compound & space group & case & functional & remark & result & lab value \\
\hline
TiZn₂Sb (titanium zinc antimonide) & #119 & - & MACE-MPA-0 (machine-learned potential) & - & volume 17.0 Å^3/atom & - \\
HfVWSi₆ (hafnium vanadium tungsten silicide) & #42 & - & DFT (r2SCAN) & - & λ 0.325; electronic mean free path at room temperature 9.552 nm & - \\
Mg₂Hf₂Pd intermetallic & #139 & - & DFT-PBEsol & - & bulk modulus 70 GPa & - \\
Ti₃Rh intermetallic & #225 & - & hybrid DFT (HSE06) & not the ground state; doubtful: the cells may be in different spin or electronic states, so their differences needn't come from the stated change & volume 15.7 Å^3/atom & - \\
BaSbO₃ & #148 & -1.5% (112̄0) biaxial strain & DFT-PBEsol & - & wavenumber of the lowest-lying optical phonon at the Brillouin zone centre (negative if imaginary) 50.05 cm-1 & - \\
K2Na2TiTe4 & C222 & - & DFT (LDA) & doubtful & electron effective mass m* 1.52 m0 & - \\
Cu3N & Pm-3m & +2.25% biaxial strain in the (001) plane & DFT-PBEsol & doubtful: the gap is so narrow that the bands may be crossed or inverted & calculated minimum vertical band gap 0.616 eV & Cu3N (Pm-3m): smallest direct gap = 2.15 eV (film, deposited in pure N2 at 5.0 Pa, Tauc plot) \\
Ir₂CuZn₃ intermetallic & #65 & - & DFT-PBEsol & - & wavenumber of the lowest-lying optical phonon at the Brillouin zone centre (negative if imaginary) 55.04 cm-1 & - \\
full-Heusler BiAuSr₂ & - & cell parameters taken from Sr₂AuSb & PBE0 & - & calculated minimum vertical band gap 1.179 eV & - \\
SnHgAg₂STe₃ & #8 & - & PET-OMAD-S (machine-learned potential) & - & E_f -0.12 eV per atom & - \\
TiNbVW intermetallic & #216 & under 3 GPa pressure & DFT (r2SCAN) & without LO-TO splitting & maximum zone-center phonon frequency (no LO-TO splitting) 244 cm-1 & - \\
Ti₂ZnIn intermetallic & #123 & - & RPA@r2SCAN & - & E_f -0.21 eV per atom & - \\
Rh & #166 & - & DFT (r2SCAN) & without LO-TO splitting & maximum zone-center phonon frequency (no LO-TO splitting) 229 cm-1 & - \\
Nb₄InGa intermetallic & #12 & - & MACE-MPA-0 (machine-learned potential) & - & arithmetic mean of the Voigt and Reuss shear moduli 53.98 GPa; polycrystalline Young's modulus (Hill) 144.6 GPa; VRH Poisson's ratio 0.339; polycrystalline longitudinal sound velocity 5.141 km s⁻¹; isotropic aggregate V_S 2.535 km s⁻¹; elastic Debye temperature θ_D 321.4 K & - \\
GaInAu₂SeTe₃ & #1 & under 6 GPa pressure & hybrid DFT (HSE06) & - & wavenumber of the lowest-lying optical phonon at the Brillouin zone centre (negative if imaginary) 25.53 cm-1 & - \\
Ru₄Al₃In₉ intermetallic & #1 & biaxially strained by +2.4% in the (001) plane, cell otherwise fixed & DFT (r2SCAN) & - & ΔE vs. the undeformed cell 15.78 meV atom⁻¹; average in-plane stress (tensile positive) 4.702 GPa & - \\
CaPb₂Te₃ (calcium lead telluride) & #71 & - & PET-OMat-S (machine-learned potential) & - & bulk modulus 38 GPa & - \\
HfWTi2Si4 & Pmm2 & - & DFT (r2SCAN) & - & E_f -0.31 eV per atom & - \\
Hf₂WS₂Se₄ & #5 & - & DFT (r2SCAN) & - & N(E) within ~0.2 eV of E_F 0.615 states/eV per atom & - \\
MgAl₃ intermetallic & #221 & cell parameters taken from MgGa₃ & AM05 & - & N(E) within ~0.2 eV of E_F 0.347 states/eV per atom & - \\
In7SnPb & P312 & - & HSE12s+SOC & - & volume 27.3 Å^3/atom & - \\
B₅P₂AsBi₂ & #5 & under 20 GPa pressure & GW (G₀W₀@r2SCAN) & - & calculated minimum vertical band gap 2.144 eV & - \\
Zr₃TiBi₂P₂ (zirconium titanium bismuth phosphide) & #156 & - & DFT-PBEsol & - & volume 20.5 Å^3/atom & - \\
Li₂ZnPbO₄ (lithium zinc lead oxide) & #121 & - & DFT-PBEsol & - & elastic Debye temperature θ_D 316.2 K & - \\